DFT results

## La3CoAg2 in No. 65
r²SCAN results
real part of the dielectric function at 633 nm: -6.9
imaginary permittivity ε″ at 633 nm: 20

## Sr2Pd4InSb3 in No. 115
r²SCAN results
real part of the dielectric function at 633 nm: -6.2
imaginary permittivity ε″ at 633 nm: 10

## TmNiC2 in No. 38
r²SCAN results
real part of the dielectric function at 633 nm: 8.6
imaginary permittivity ε″ at 633 nm: 15

## Zr6CuP2 in P-62m
r²SCAN results
real part of the dielectric function at 633 nm: 1.8
imaginary permittivity ε″ at 633 nm: 23